Simulation summary

Calculations on Ta30Ir7Cu3 (space group Pmmm) with r2SCAN meta-GGA (remark: with spin-orbit coupling) yield an energy above the lowest-energy combination of other phases of 41 meV per atom. With r²SCAN+U+rVV10, we obtain for Ni2W3Cl14 (space group P-1) an energy above the lowest-energy combination of other phases of 41 meV per atom. Calculations on Ba3Ca2O5 (space group P3) with r2SCAN meta-GGA yield an energy above the lowest-energy combination of other phases of 56 meV per atom. With r2SCAN meta-GGA, we obtain for Mo4C (space group Pmn21) an energy above the lowest-energy combination of other phases of 91 meV per atom and a DOS at the Fermi level of 0.60 per eV per atom. With r2SCAN meta-GGA, we obtain for Cs4PtAu2 (space group I-42d) (remark: with spin-orbit coupling) an energy above the lowest-energy combination of other phases of 71 meV per atom. Calculations on Fe2Pd4SeS3 (space group Cm) with r2SCAN meta-GGA yield an energy above the lowest-energy combination of other phases of 119 meV per atom and a DOS at the Fermi level of 0.24 per eV per atom. With HSE06 hybrid DFT, we obtain for TiB4O8 (space group Pnma) an energy above the lowest-energy combination of other phases of 82 meV per atom. Calculations on FeCoNi2B2 (space group Fmm2) with r2SCAN meta-GGA yield an energy above the lowest-energy combination of other phases of 50 meV per atom and a DOS at the Fermi level of 0.58 per eV per atom.